First-principles data

* zinc-blende InP (space group F-43m), vacancy of P next to interstitial H, charge +1, spin 1/2, about Cs symmetry: DD-PBE0 on HSE06 geometries (remark: this charge is never the stable one) net spin on all the H atoms 0.09 electrons, net spin on all the In atoms 0.56 electrons, net spin on all the P atoms 0.34 electrons
* hafnium silicate (space group I4_1/amd), H_i–Si_Hf complex, charge state +2, total spin 1/2, approximate point group C1: hybrid DFT (HSE06) net spin on all the H atoms 0.00 electrons, net spin on all the Hf atoms -0.01 electrons, net spin on all the O atoms 1.03 electrons, net spin on all the Si atoms -0.01 electrons